Simulation summary

formula & system & functional & remark & upper bound on log10(k∞/s⁻¹) at 200 °C & upper bound on log10(k∞/s⁻¹) at 300 °C & upper bound on log10(k∞/s⁻¹) at 400 °C \\
\hline
gas-phase reaction SiH3(NSi2H6) → SiH3 + NSi2H6 & NSi2H6: disilylamido & a collision-limit estimate on ωB97M(2)//PBE0-D3(BJ) & not checked against measurements & -31.7 & -22.9 & -16.7 \\
gas-phase reaction AlH2(NMe2) → AlH(NMe2) + H & - & a collision-limit estimate on ωB97M-V//PBE0-D3(BJ) & not checked against measurements & -23.6 & -16.5 & -11.6 \\
gas-phase reaction TiCl3 → TiCl2 + Cl & - & a collision-limit estimate on ωB97M(2)//PBE0-D3(BJ) & not checked against measurements & -31.0 & -22.6 & -16.8 \\
gas-phase reaction HfCp2Me2 → HfCpMe2 + Cp & - & a collision-limit estimate on r2SCAN-D4//PBE0-D3(BJ) & not checked against measurements & -23.4 & -15.6 & -10.1 \\
gas-phase reaction [CaBr2]2 → 2 CaBr2 & - & a collision-limit estimate on ωB97M-V//PBE0-D3(BJ) & not checked against measurements & -5.1 & -1.2 & 1.6 \\
gas-phase reaction [YMe3]2 → 2 YMe3 & - & a collision-limit estimate on PBE0-D3(BJ) & not checked against measurements & -5.0 & -0.8 & 2.2 \\
gas-phase reaction NiF → Ni + F & - & a collision-limit estimate on r2SCAN-D4//PBE0-D3(BJ) & not checked against measurements; a ground state's spin is unsure; the program warned about an electronic state & -31.6 & -23.4 & -17.7 \\
gas-phase reaction PH2(OMe) → PH2 + OMe & - & a collision-limit estimate on CCSD(T)//PBE0-D3(BJ) & not checked against measurements & -18.1 & -11.7 & -7.2 \\
gas-phase reaction GaMe3(NH3) → GaMe3 + NH3 & - & a collision-limit estimate on ωB97M(2)//PBE0-D3(BJ) & not checked against measurements & 10.0 & 11.2 & 12.0 \\
the gas-phase reaction BF3(NH2Me) → BF3 + MeNH2 & - & a collision-limit estimate on ωB97M(2)//PBE0-D3(BJ) & not checked against measurements & 6.5 & 8.5 & 9.9 \\
the gas-phase reaction MoCl5(PMe3) → MoCl5 + PMe3 & - & a collision-limit estimate on ωB97M(2)//PBE0-D3(BJ) & not checked against measurements & 2.3 & 5.1 & 7.0 \\
gas-phase reaction Co(CO)2(NO)(NMe3) → Co(CO)2(NO) + NMe3 & - & a collision-limit estimate on ωB97M(2)//PBE0-D3(BJ) & not checked against measurements & 3.1 & 5.9 & 7.9 \\